DFT results

compound, symmetry, system, method, result
potassium chloride, "Pm-3m, no. 221", "substitutional Rb on the K site, substitution level 1/16", DFT-LDA, unit-cell edge length a 3.637 Å; mean dopant–neighbour distance over the 8 closest atoms 3.189 Å; change in average atomic volume 0.914 %
CdCl2, -, "S-for-Cl substitution (S_Cl) in a sheet, on 1 of 24 sublattice sites", DFT (r2SCAN), substitutional energy 2.7 eV
GeN4Si2, I-42d, "neutral antisite Si on the Ge sublattice (Si_Ge), 28 atoms per supercell, pure elements as reference", MACE-MPA-0 (machine-learned potential), E_form -2.3 eV
A15 Mo3Si, Pm-3n, -, DFT-LDA, density of states N(E) averaged over approximately EF ± 0.4 eV 0.474 states/eV per atom
inverse Heusler Mn2RuSi, F-43m, "(110) surface, 4.0 Å film", DFT (PBE), WF 4.4 eV
ordered ZnS0.8Se0.2, Cm, -, DFT (PBE), unit-cell edge length a 6.732 Å; unit-cell edge length b 3.887 Å; c 16.06 Å
PdSe2, Pa-3, -, DFT-LDA, density of states N(E) averaged over approximately EF ± 0.4 eV 0.561 states/eV per atom
MoSeTe, P21/m, -, PBE+D3(BJ), ΔHf -0.4 eV atom⁻¹
MoNbSe8W2, P-6m2, -, DFT-LDA, density of states N(E) averaged over approximately EF ± 0.4 eV 0.236 states/eV per atom
ordered Sn0.5Ge0.5C, P21/m, -, PET-OMat-S (machine-learned potential), V/N 15 Å^3/atom
ordered Mg0.5Zn0.5O, P3m1, -, SevenNet-l3i5 (machine-learned potential), ΔHf -2.0 eV atom⁻¹
(11-20) ordered GaTe0.5Se0.5 surface, R-3m, film 5.9 angstroms in thickness, PBE+D3(BJ), WF 4.6 eV